Calculated properties

Crystal	Space group	System	Method	V/N [Å³ per atom]
Hf5Al3	I4/mcm	-	DFT-PBEsol	19.3
ordered Ga₀.₂₅Al₀.₇₅P₀.₅Sb₀.₅	Amm2, orthorhombic	-2% [001] uniaxial strain	r²SCAN+D3(BJ)	24.1
Ga2Al2NAs3	P-4m2	+0.75% biaxial strain in the (001) plane	PET-MAD-S 1.6 (machine-learned potential)	19.7
Co₂Pb₅	R-3m, rhombohedral	-	DFT-HSE06	23.4
Al₅NbTi₆	Cmmm, orthorhombic	under biaxial strain of +0.8% in the (010) plane	DFT-PBEsol	16.2
BiGa₂Sb	P-4m2, tetragonal	P-4m2 atomic arrangement with 67% mixed pairs	PET-MAD-S 1.6 (machine-learned potential)	30.5
Ag₄Co	Ibam, orthorhombic	+1.5% [100] uniaxial strain	PET-OMat-S (machine-learned potential)	17.0
CCr₄P₃	C2, monoclinic	under 4 GPa	PET-MAD-S 1.6 (machine-learned potential)	10.6